CoIr (C2/m) | DFT (r2SCAN) | shortest Co–Co bond length: 2.56 Å | minimum Co–Ir interatomic distance: 2.58 Å
Cs2SrZn2Se4 (C2/m) | r²SCAN+rVV10 shifted to the HSE06 gap | RI at 589 nm (7° from the c axis): 2.25 | refractive index along the b axis at 589 nm: 2.31 | refractive index n for 589 nm light polarised nearly normal to the b–c plane: 2.32
Na$_{2}$GeO$_{2}$(OH)$_{2}$·5H$_{2}$O (No. 4) | hybrid DFT (HSE06) | computed electronic band gap: 6.11 eV
K2UTcO6 (Fm-3m) | DFT (r2SCAN) | energy offset ΔE to the next same-spin valence band: 0.50 eV